DFT results

| Compound | Space group | Method | Density [g/cm³] | Mean distance to the nearest neighbour [Å] | Lattice constant a [Å] | Lattice constant b [Å] | Lattice constant c [Å] | Β of the conventional cell [°] |
|---|---|---|---|---|---|---|---|---|
| monoclinic C3 Nb2 Ta1 | Cm, #8 | DFT-PBE | 9.591 | 2.268 | 7.819 | 3.055 | 6.020 | 104.1 |